formula & space group & case & theory & result \\
\hline
LaYGa$_2$Al$_2$ & P$\bar{3}$m1 & (11$\bar{2}$0) face, 6.4-Å-thick slab & DFT-HSE06 & theoretical VBM–CBM gap 0.00 eV \\
AlGaS2I2 & Pc & - & BEEF-vdW & conduction-band effective mass 0.47 m_e \\